{"compound": "InAl4Sb5", "space_group": "I-4m2", "system": "(100) surface, 8.8 Å film", "method": "HISS+SOC", "ionisation energy [eV]": 5.30}
{"compound": "PtCaH4", "system": "(001) film, ca. 10 Å thick, in the ordered crystal's own setting, outermost H sites occupied by F", "method": "GGA-PBEsol", "ionisation energy [eV]": 4.90}
{"compound": "ZnRbP(11-20) surface", "space_group": "P-6m2", "system": "10.1-Å-thick slab", "method": "SG4", "ionisation energy [eV]": 3.22}
{"compound": "ZnSr2PAs(100) surface", "space_group": "Cmc21", "system": "4.2-Å-thick slab", "method": "GAM", "ionisation energy [eV]": 2.86}
{"compound": "ordered Cd0.5Hg0.5S(11-20) surface", "space_group": "P3m1", "system": "4.1-Å-thick slab", "method": "GGA-PBEsol", "ionisation energy [eV]": 5.82}
{"compound": "ordered CuIn0.5Al0.5Se2(100) surface", "space_group": "I-42m", "system": "14.2-Å-thick slab", "method": "vdW-DF-cx", "ionisation energy [eV]": 4.70}
{"compound": "ordered Cd0.2Zn0.8Se0.6Te0.4(010) surface", "space_group": "Imm2", "system": "6.3-Å-thick slab", "method": "vdW-DF-C09", "ionisation energy [eV]": 5.14}
{"compound": "Li2ZrF6 (lithium hexafluorozirconate)", "space_group": "P-31m", "system": "(10-11) face, 12.6-Å-thick slab", "method": "r2SCAN+rVV10", "ionisation energy [eV]": 10.20}
{"compound": "V3PO7", "system": "(11-20) film, ca. 8 Å thick, in the ordered crystal's own setting, outermost V sites occupied by Mn", "method": "PBEsol+U", "ionisation energy [eV]": 4.53}
{"compound": "Cd4AsSe2I(100) surface", "space_group": "I-42m", "system": "15.6-Å-thick slab", "method": "DFT-LDA", "ionisation energy [eV]": 5.21}
{"compound": "LuPO4 (lutetium orthophosphate)", "space_group": "I41/a", "system": "(001) face, 5.5-Å-thick slab", "method": "r²SCAN", "ionisation energy [eV]": 7.58}
{"compound": "As2O3 (arsenic(III) oxide)", "space_group": "P21", "system": "sheet, 2 monolayers", "method": "HSE12", "ionisation energy [eV]": 6.93}
{"compound": "RhKRb2Cl6(11-20) surface", "space_group": "P-3m1", "system": "10.5-Å-thick slab", "method": "sX-LDA", "ionisation energy [eV]": 7.16}
{"compound": "Cd2MgS3", "system": "(10-10) film, ≈10-Å-thick layer, film plane {211} in the underlying cubic frame, outermost Cd exchanged for Hg", "method": "r²SCAN", "ionisation energy [eV]": 5.57}
{"compound": "H2P2ZrO6", "system": "sheet", "method": "HISS", "ionisation energy [eV]": 8.39}
{"compound": "ordered Cd0.8Hg0.2S0.6Se0.4(010) surface", "space_group": "Imm2", "system": "10.5-Å-thick slab", "method": "GGA-PBEsol", "ionisation energy [eV]": 5.74}
{"compound": "PbBa4At4(001) surface", "space_group": "C2/m", "system": "10.6-Å-thick slab", "method": "HSE", "ionisation energy [eV]": 3.43}
{"compound": "ordered MoSe0.5Te1.5", "space_group": "Cm", "system": "sheet, 3 monolayers", "method": "rSCAN", "remark": "doubtful", "ionisation energy [eV]": 5.35}
{"compound": "Sc2BiSbTe6", "space_group": "Pm", "system": "sheet, 2 layers", "method": "r2SCAN+rVV10", "remark": "doubtful", "ionisation energy [eV]": 6.04}
{"compound": "anatase HfO2", "space_group": "I41/amd", "system": "(110) surface, 5.6 Å film", "method": "GGA-PBEsol", "ionisation energy [eV]": 6.74}
{"compound": "In3Al2P2As3", "space_group": "Imm2", "system": "(100) surface, 6.2 Å film", "method": "GGA-PBEsol", "ionisation energy [eV]": 5.11}
{"compound": "ordered Sn0.5Ge0.5S0.5Se0.5", "space_group": "P21/m", "system": "sheet, 2 monolayers", "method": "DFT-LDA", "ionisation energy [eV]": 5.05}
{"compound": "ordered In2SSe1.5Te0.5", "system": "neutral Te(S) (site 1 of 2) in a sheet, calculated in a cell of 20 atoms", "method": "HSE", "remark": "doubtful", "ionisation energy [eV]": 6.09}
{"compound": "TaGdNaKO5(100) surface", "space_group": "P4/nmm", "system": "8.5-Å-thick slab", "method": "HSE", "ionisation energy [eV]": 4.97}